{"formula": "gas-phase reaction Nb(NMe2)5 + HF → NbF(NMe2)4 + HNMe2", "xc": "transition-state theory on r2SCAN-D4//PBE0-D3(BJ)", "remark": "not checked against measurements; the reactants first form a complex; the barrier from the reactants' complex may be much higher; at the collision or kT/h limit", "decadic logarithm of the rate per molecule (s⁻¹) at T = 300 °C with 100 Pa of the co-reactant": 6.9, "decadic logarithm of the rate per molecule (s⁻¹) at T = 400 °C with 100 Pa of the co-reactant": 6.9}